Calculated properties

cubic HfNiGe in #216 was studied in r²SCAN, where its average volume per atom equals 16 Å3/atom.